WC predicts that an ultrathin sheet of titanium trifluoride (-2% in-plane biaxial strain) has a DOS near EF (about ±0.2 eV) of 1.024 states/eV per atom, an electron spin polarization in an energy window around EF of 100 % and a highest spin moment of any atom of 0.708 Bohr magnetons.